DFT results

PBEsol on r²SCAN geometries run on dinickel silicide (Ni2Si) (Pnma), Mo substituting for Ni (MoNi), energetically preferred site among the inequivalent ones (remark: not checked against measurements) finished: Mo impurity formation energy, referenced to bulk Mo and bulk Ni = 1.10 eV
RPBE on r²SCAN geometries run on Mo2N (I41/amd), V on Mo's site (remark: not checked against measurements; the host's order may not be its lowest; the perfect host can distort, which makes this less sure) finished: V impurity formation energy, referenced to bulk V and bulk Mo = -1.07 eV